Calculated properties

WVC$_{2}$ (#157) / MS0 / computed band gap: 0.00 eV